## tantalum carbide (space group #225), vacancy-mediated Sc diffusion, at a Ta lattice site with a paired Ta vacancy, rich limits bounded by the pure elements or by spontaneously forming vacancies, no competing compounds included
PBEsol on r2SCAN geometries results
remark: the same calculation in r2SCAN missed its lab check; a saddle isn't fully relaxed; diffusion in real samples may be far faster
activation energy of diffusion with equilibrium vacancies (Ta-rich): 9.21 eV
activation energy of diffusion with equilibrium vacancies (C-rich): 8.78 eV

## α-cristobalite SiO2(101) with 4.9 single silanols per nm², band of the symmetric Si-C stretch of CH3 bonded to Si (mixed with the symmetric Si-O stretch of O bonded to two Si; motion of the slab's own bonds; one mode per cell) at the reacting site after the step O-H* + SiMe3(NC4H8) → O-SiMe2(NC4H8)* + CH4, 1.6 nm² cell
r2SCAN+rVV10 results
remark: the product may have lower forms; less sure, as it couples to atoms that were held
share of the named motion in the band: 47 %

## amorphous phase of GeS2, one triplet O2 molecule, lowest-energy interstitial site of one cell, centre 3.28 Å from the nearest pristine host atom, shortest contact with the host O···Ge 3.02 Å
rev-vdW-DF2 on r2SCAN+rVV10 geometries results
remark: not checked against measurements; a learned potential made the glass; the search can miss sites where the gas takes an electron or reacts
solution energy (from the free gas, negative if bound): -0.22 eV

## niobium disilicide (space group #180), Sb dopant on a Nb site (SbNb), element-rich limits at μi = μi(pure element) or where a vacancy formation energy reaches zero, other compounds neglected
PBEsol on r2SCAN geometries results
remark: not checked against measurements
solution energy (Nb-rich, Sb from bulk Sb): 5.58 eV
solution energy (Si-rich, Sb from bulk Sb): 3.60 eV

## monoclinic hafnium oxide (space group #14), N-Zr pair (N_i–Zr_Hf), charge 0, spin 1/2, about C1 symmetry, nucleus: O with 1 Zr at 2.05 Å and 2 Hf at 2.06 to 2.10 Å, 3.67 Å from the atom with the most spin
DD-PBE0 on HSE06 geometries results
remark: this charge is never the stable one
isotropic ¹⁷O hyperfine coupling a: -2.43 MHz
axial ¹⁷O hyperfine coupling b (A∥ = a + 2b): -1.62 MHz
quadrupole coupling eQVzz/h of ¹⁷O: -0.92 MHz
net spin on the atom (in its Voronoi cell): 0.009 electrons

## gaseous IF2, name: iodine difluoride
binary-encounter-Bethe (BEB) theory on G0W0 levels//ωB97X-D3(BJ) results
remark: this method missed its lab check
peak total electron-impact ionization cross section: 6.86 Å²

## diamond cubic silicon, Zn-S pair (ZnSi–SSi), charge +1, spin 1/2, about Cs symmetry, nucleus: Si with 4 Si at 2.35 to 2.37 Å, 2.36 Å from the atom with the most spin, mean of 2 alike
HSE06 results
remark: probably depends on the cell's size; the isotropic part lacks core polarization
principal ²⁹Si hyperfine value (smallest in size): -0.72 MHz
principal ²⁹Si hyperfine value (middle in size): -1.68 MHz
principal ²⁹Si hyperfine value (largest in size): -17.6 MHz

## a 3-atom Sb cluster on TiN(111), with a full layer of NH in the places of the next N, lowest form found, unreacted with the surface
RPBE results
remark: the same calculation in r2SCAN+rVV10 missed its lab check; a lower flat form between the capping groups may have been missed; the intact adatom is only metastable; another search's cluster is lower in this method; an idealized termination
binding energy per atom against isolated adatoms (positive if bound): 1.59 eV
energy to detach one atom as an isolated adatom: 2.08 eV

## gas-phase dissociation TaCl3(OiPr)2 → TaCl2(OiPr)2 + Cl
r2SCAN-D4//ωB97X-D3(BJ) results
remark: not checked against measurements
bond dissociation energy at 0 K: 4.32 eV

## silicon nitride wet-etch step in which aqueous H3O⁺ breaks the Si-N bond of the model cluster SiF3-N(SiH3)2 by acid hydrolysis, associative attack at 1 molar etchant, with 4 more water molecules included explicitly
ωB97M-V/SMD//B3LYP-D4 results
remark: this method missed its lab check; the change with temperature is unreliable; probably too high, as the hydronium must stay beside the bond; ωB97M-V's Si-N barriers are far below those from measured etch rates
Gibbs energy barrier at 80 °C (largest rise from the reactants or any minimum reached first): 65.2 kJ/mol
log10 of the Eyring rate per bond in s⁻¹ (80 °C, 1 mol/L of etchant): 3.2
Gibbs energy barrier at 160 °C (largest rise from the reactants or any minimum reached first): 81.6 kJ/mol
log10 of the Eyring rate per bond in s⁻¹ (160 °C, 1 mol/L of etchant): 3.1

## an extra Ni atom in amorphous TiSi2O6, charge +3, Fermi level at mid-gap, mean over cells' lowest sites
DD-PBE0 on r2SCAN geometries results
remark: not checked against measurements; a learned potential made the glass; the glass settled further in some cells; charge or spin leaves the guest in some cells; an electronic state is unsure
solution energy (against a free Ni atom): -1.41 eV

## amorphous In-Zn-O with In:Zn = 5:1, O atom (neighbours Zn at 1.93 Å (which has 4 O), In at 2.12 Å (6 O), In at 2.15 Å (6 O), Zn at 2.16 Å (5 O)), defect-free, melt-quenched sample 7, broadened by 1 eV, energy scale aligned to the experimental peak of ZnO
r2SCAN with half a core hole results
remark: not checked against measurements; a learned potential made the glass
peak cross-section of the O K-edge absorption (1st of 3 peaks): 0.85 Mb
peak cross-section of the O K-edge absorption (2nd of 3 peaks): 0.92 Mb
peak cross-section of the O K-edge absorption (3rd of 3 peaks): 0.89 Mb